Computed values

Crystal  Symmetry  System  Functional  Remark  Result
ordered AlP0.8Sb0.2  I-4, #82  neutral P self-interstitial (P_i), supercell size: 40 atoms  HSE06 hybrid DFT  -  calculated largest spacing between adjacent energy levels near the Fermi level 0.829 eV; calculated energy of the lowest unoccupied state relative to the highest occupied state 0.829 eV; total spin magnetic moment of the cell 1 μ_B; largest on-site spin moment 0.288 μ_B
CoVO4(001) surface  C2/m, #12  slab thickness = 11.8 Å  DFT (PBEsol)  -  ionization energy 5.77 eV
Be2Zn2Te3S  Cm  -  HSE06 hybrid DFT  -  conduction-band effective mass 0.36 m0
BaZnSn(11-20) surface  P63/mmc, #194  slab thickness = 4.6 Å  GAM  -  calculated Eg (direct) 0.407 eV
Cd7S2Se3Te2  Cm, #8  Sb on the Te site (Sb_Te) (site 2 of 2), sublattice concentration 1/6  PET-OMat-S+D3(BJ) (machine-learned potential)  -  energy of substitution 1.48 eV
CaBiS2Br(010) surface  C2/m, #12  slab thickness = 6.0 Å  r2SCAN+D3(BJ)+SOC  doubtful: it includes the strain energy of another functional's geometry  surface energy per unit area 0.75 J/m^2
CdGeN2(110) surface  I-42d, #122  slab thickness = 5.2 Å  vdW-DF-C09  -  electron affinity 4.32 eV
HfTa3C3  R3m  -  r2SCAN meta-GGA  -  DOS within ~0.4 eV of EF 0.375 states/eV per atom
Fe9PtPdNi  Amm2  neutral N interstitial, 24-atom cell, from the pure elements  DFT (PBEsol)  -  ΔEf -1.20 eV
Zr2Ti3Si4  P21/c  -  OFR2  -  DOS within ~0.4 eV of EF 0.619 states/eV per atom
Mg8LaZn4  I4/mmm, #139  Al on the Zn site (Al_Zn) (site 1 of 2), sublattice concentration 1/16  DFT (PBEsol)  -  lattice parameter a 9.735 angstrom; cell length c 5.501 angstrom; mean dopant–neighbour distance over the 10 closest atoms 2.892 angstrom; volumetric strain based on volume per atom 0.295 %
CoPtNi6  P-6m2, #187  neutral Pt on the Ni site (Pt_Ni) (site 2 of 2), 24-atom cell, chemical potentials of the pure elements  HSE06 hybrid DFT  doubtful: it includes the strain energy of another functional's geometry  ΔEf -0.18 eV
Lu2ZrO5  -  (001) surface slab, ~11 Å thick, indexed on the ordered crystal's axes, outermost Lu replaced by La  HSE06 hybrid DFT  -  calculated band gap 3.05 eV
Nb5WC2N4  P3m1, #156  P on the N site (P_N) (site 4 of 4), sublattice concentration 1/16  PET-OMAD-S (machine-learned potential)  -  energy of substitution 2.84 eV
YCu4Al2  I4/mmm, #139  Ni on the Cu site (Ni_Cu), sublattice concentration 1/16  r2SCAN meta-GGA  -  DOS within ~0.4 eV of EF 0.372 states/eV per atom
Ni4AgIn  F-43m, #216  neutral In vacancy defect (v_In), supercell size: 24 atoms  DFT (PBEsol)  not the ground state; doubtful  DOS within ~0.4 eV of EF 1.116 states/eV per atom
ScZrRuGa  P4mm, #99  -  BEEF-vdW  -  DOS within ~0.4 eV of EF 0.447 states/eV per atom
RaAs2O6  P-31m  -  HISS  doubtful  hole effective mass mh* harmonically averaged over directions 1.230 m0
Zn3Al2Si3N8  Pm, #6  C on the N site (C_N) (site 7 of 8), C doping level: 6.25%  HSE06 hybrid DFT  -  DOS within ~0.4 eV of EF 0.065 states/eV per atom
MgZn3S2Se2  P3m1, #156  neutral Zn self-interstitial (Zn_i), 64-atom cell, chemical potentials of the pure elements  r2SCAN meta-GGA  -  ΔEf 2.89 eV
Sc5GaN6  C2/m, #12  -  MACE-MPA-0 (machine-learned potential)  -  E_form -1.61 eV/atom
Nb2W2Mo3  C2/m  (100) surface, 14.9 Å film  r2SCAN meta-GGA  -  electron work function 3.87 eV
Cs2CuBrCl6(100) surface  I4/mmm, #139  slab thickness = 7.5 Å  SG4  -  electron affinity 5.70 eV
Y5Ru2Au  Fmmm, #69  neutral Y on the Ru site (Y_Ru) (site 2 of 2), 32-atom cell, chemical potentials of the pure elements  MS1  doubtful: it includes the strain energy of another functional's geometry  ΔEf 2.67 eV
FeGa3  P42/mnm  -  r2SCAN+rVV10  -  calculated largest spacing between adjacent energy levels near the Fermi level 0.579 eV; calculated energy of the lowest unoccupied state relative to the highest occupied state 0.579 eV
Al  I4/mmm, #139  vanadium on a lattice site, sublattice concentration 1/36  DFT-LDA  doubtful: it includes the strain energy of another functional's geometry  energy of substitution -0.51 eV
TiV5  Cmmm  (100) surface, 4.3 Å film  DFT-LDA  doubtful: it includes the strain energy of another functional's geometry  surface energy per unit area 2.63 J/m^2
α-Fe2O3(11-20) surface  R-3c, #167  slab thickness = 4.7 Å  HSE06 hybrid DFT  -  largest on-site spin moment 3.837 μ_B
Ag2CdBr4  Fmm2, #42  -  DFT (PBEsol)  -  cell volume per atom 30.6 Å3/atom
RbNbAsO5Cl(100) surface  P4/nmm, #129  slab thickness = 10.0 Å  HSE06 hybrid DFT  -  ionization energy 8.15 eV
CrBr2(001) surface  P42/mnm, #136  slab thickness = 9.4 Å  HISS  -  electron affinity 3.68 eV
ordered MgSe0.5Te0.5  P4/mmm, #123  As on the Te site (As_Te), sublattice concentration 1/8  HSE06 hybrid DFT  doubtful: it includes the strain energy of another functional's geometry  energy of substitution 1.69 eV